Simulation summary

We ran DFT (r2SCAN) on Sn2ZnNi4Y (R-3m) and found that its ΔHf is -0.3 eV/atom.

We ran DFT (r2SCAN) on InNiSr (Pnma) and found that its ΔHf is -0.3 eV/atom.